Computed values

## regular O atom near the interface of SiO2 on 4H-SiC(1-100), 2.0 Å into the amorphous SiO2 from interface 1, total charge +1, reaction: among the atoms of H in a bond of the channel, a step that breaks C-H and forms O-H
HISS results
remark: one path at one site in one model; a more direct path may be much lower; not checked against measurements
forward barrier: 1.84 eV